Computed values

Formula, Symmetry, Theory, Atomic volume [Å3/atom]
AlIn3BP5, #8, SevenNet-0 (machine-learned potential), 21.5
Bi2InSbTe6, #6, PET-OMat-S+D3(BJ) (machine-learned potential), 32.1